DFT results

| compound | symmetry | system | method | remark | result |
|---|---|---|---|---|---|
| Ta2Ru2CN3 | Pmm2 | - | vdW-DF-cx | - | near-Fermi-level density of states (DOS, window half-width ≈ 0.2 eV) 0.500 states/eV per atom |
| ScZrW4 | F-43m | - | hybrid DFT (HSE06) | - | near-Fermi-level density of states (DOS, window half-width ≈ 0.2 eV) 0.576 states/eV per atom; isotropic shear modulus μ (Hill approximation) 82.86 GPa; Hill-averaged Young's modulus 220.2 GPa; c11 301.7 GPa; c12 170.2 GPa; c44 96.73 GPa |
| Hf2WTiSi4 | Pmm2 | lattice fixed to that of Nb2WTiSi4 | DFT (r2SCAN) | - | near-Fermi-level density of states (DOS, window half-width ≈ 0.2 eV) 0.631 states/eV per atom |
| TiNi2Si | P63/mmc | - | DFT (PBEsol) | - | near-Fermi-level density of states (DOS, window half-width ≈ 0.2 eV) 0.661 states/eV per atom; isotropic shear modulus μ (Hill approximation) 103.5 GPa; Hill-averaged Young's modulus 265.0 GPa; c11 367.8 GPa; c12 152.2 GPa; c13 107.0 GPa |
| CuInSn | P42/mmc | lattice fixed to that of AuInSn | DFT (r2SCAN) | - | near-Fermi-level density of states (DOS, window half-width ≈ 0.2 eV) 0.364 states/eV per atom; isotropically averaged Drude plasma energy 7.446 eV; in-plane Drude plasma frequency 7.536 eV; free-carrier plasma energy in the c direction 7.263 eV; directionally averaged resistivity–mean free path product 10.56 10⁻¹⁶ Ω m²; basal-plane ρλ 10.36 10⁻¹⁶ Ω m² |
| Ta2Pb2CGe3 | Pmm2 | - | DFT (PBEsol) | - | near-Fermi-level density of states (DOS, window half-width ≈ 0.2 eV) 0.459 states/eV per atom |
| TiIn | Pmma | lattice fixed to that of TiAl | DFT (PBEsol) | - | near-Fermi-level density of states (DOS, window half-width ≈ 0.2 eV) 0.932 states/eV per atom; average electron speed at the Fermi level 2.361 10⁵ m/s |
| Si2CGe | P63mc | - | LAK | - | near-Fermi-level density of states (DOS, window half-width ≈ 0.2 eV) 0.114 states/eV per atom |
| YTiAl | P4/nmm | - | optB88-vdW | - | near-Fermi-level density of states (DOS, window half-width ≈ 0.2 eV) 1.376 states/eV per atom |
| Ti2Zr4B3C | C2 | on the lattice of Hf2Zr4B3C | DFT (LDA) | - | near-Fermi-level density of states (DOS, window half-width ≈ 0.2 eV) 0.709 states/eV per atom |
| Ta3W2Nb | Cmm2 | - | TM | - | near-Fermi-level density of states (DOS, window half-width ≈ 0.2 eV) 0.970 states/eV per atom |
| CaRu2GeAs | I4mm | on the lattice of SrRu2GeAs | HISS | - | near-Fermi-level density of states (DOS, window half-width ≈ 0.2 eV) 0.359 states/eV per atom |
| orthorhombic CuTe | - | - | LAK | doubtful | near-Fermi-level density of states (DOS, window half-width ≈ 0.2 eV) 0.319 states/eV per atom |
| PdAg | Fd-3m | - | DFT (PBEsol) | doubtful | near-Fermi-level density of states (DOS, window half-width ≈ 0.2 eV) 0.507 states/eV per atom |
| full-Heusler MnFe2Si | - | +1.6% (110) biaxial strain, out-of-plane dimension fixed | PBEsol+SOC | - | near-Fermi-level density of states (DOS, window half-width ≈ 0.2 eV) 1.014 states/eV per atom; max. atomic spin moment m_s 2.489 μ_B; magnitude of the largest atomic orbital magnetic moment 0.014 μ_B |
| HfPt | Pmma | - | hybrid DFT (HSE06) | - | near-Fermi-level density of states (DOS, window half-width ≈ 0.2 eV) 0.404 states/eV per atom; average electron speed at the Fermi level 5.596 10⁵ m/s |
| Sr2Rh3Zn | R-3m | on the lattice of La2Rh3Zn | DFT (PBEsol) | - | near-Fermi-level density of states (DOS, window half-width ≈ 0.2 eV) 0.755 states/eV per atom; isotropically averaged Drude plasma energy 2.985 eV; in-plane Drude plasma frequency 3.490 eV; free-carrier plasma energy in the c direction 1.535 eV; directionally averaged resistivity–mean free path product 21.97 10⁻¹⁶ Ω m²; basal-plane ρλ 16.54 10⁻¹⁶ Ω m² |
| A15 Ta3Au | Pm-3n | +1% uniaxial strain along [001], other dimensions held | HSE12s | - | near-Fermi-level density of states (DOS, window half-width ≈ 0.2 eV) 1.123 states/eV per atom; E(ε) − E(0) 2.176 meV/atom; uniaxial stress σ (positive in tension) 4.091 GPa |
| Ta4W2Ti3 | P-3m1 | - | DFT (LDA) | - | near-Fermi-level density of states (DOS, window half-width ≈ 0.2 eV) 1.391 states/eV per atom |
| La2TeS | R3m | lattice fixed to that of Y2TeS | HISS | - | near-Fermi-level density of states (DOS, window half-width ≈ 0.2 eV) 0.086 states/eV per atom |
| LaScGa2 | P4/mmm | -1% uniaxial deformation along [001] | r²SCAN+SOC | - | near-Fermi-level density of states (DOS, window half-width ≈ 0.2 eV) 0.564 states/eV per atom; average electron speed at the Fermi level 4.093 10⁵ m/s; E(ε) − E(0) 0.696 meV/atom; uniaxial stress σ (positive in tension) -0.914 GPa |
| NbMo2 | Cmme | - | hybrid DFT (HSE06) | - | near-Fermi-level density of states (DOS, window half-width ≈ 0.2 eV) 0.478 states/eV per atom |
| Ba2MgCu | R3m | - | TASK | - | near-Fermi-level density of states (DOS, window half-width ≈ 0.2 eV) 0.826 states/eV per atom; average electron speed at the Fermi level 3.865 10⁵ m/s |
| ScCu2In3 | P6/mmm | - | r²SCAN+SOC | - | near-Fermi-level density of states (DOS, window half-width ≈ 0.2 eV) 0.343 states/eV per atom |
| IrAgCu3 | Cm | +3.6% (001) biaxial strain, out-of-plane dimension fixed | hybrid DFT (HSE06) | - | near-Fermi-level density of states (DOS, window half-width ≈ 0.2 eV) 0.424 states/eV per atom; E(ε) − E(0) 39.29 meV/atom; average in-plane normal stress (+ tensile, − compressive) 11.44 GPa |
| Ti3GaC | Cmcm | - | hybrid DFT (HSE06) | - | near-Fermi-level density of states (DOS, window half-width ≈ 0.2 eV) 0.458 states/eV per atom; isotropic shear modulus μ (Hill approximation) 123.9 GPa; Hill-averaged Young's modulus 296.8 GPa; ν_H 0.198; polycrystalline longitudinal elastic wave velocity v_l 7.815 km s⁻¹; polycrystalline shear wave velocity 4.798 km s⁻¹ |
| Rh2PdZn3 | P4/mmm | - | hybrid DFT (HSE06) | - | near-Fermi-level density of states (DOS, window half-width ≈ 0.2 eV) 0.290 states/eV per atom |
| Sn2Pb2CGe3 | Pmm2 | - | TASK | - | near-Fermi-level density of states (DOS, window half-width ≈ 0.2 eV) 0.132 states/eV per atom |
| NbNi2In | P4/mmm | - | DFT (r2SCAN) | - | near-Fermi-level density of states (DOS, window half-width ≈ 0.2 eV) 0.655 states/eV per atom; average electron speed at the Fermi level 3.408 10⁵ m/s; isotropically averaged Drude plasma energy 4.378 eV; in-plane Drude plasma frequency 3.959 eV; free-carrier plasma energy in the c direction 5.113 eV; directionally averaged resistivity–mean free path product 12.67 10⁻¹⁶ Ω m² |
| La6LuScO2 | Fm-3m | - | DFT (PBEsol) | - | near-Fermi-level density of states (DOS, window half-width ≈ 0.2 eV) 0.813 states/eV per atom; isotropic shear modulus μ (Hill approximation) 34.63 GPa; Hill-averaged Young's modulus 87.38 GPa; c11 100.3 GPa; c12 41.46 GPa; c44 38.60 GPa |
| SrAlF6 | Fm-3m | lattice fixed to that of CaAlF6 | DFT (LDA) | - | near-Fermi-level density of states (DOS, window half-width ≈ 0.2 eV) 1.389 states/eV per atom |
| NbSbS | Immm | - | DFT (PBEsol) | - | near-Fermi-level density of states (DOS, window half-width ≈ 0.2 eV) 0.719 states/eV per atom |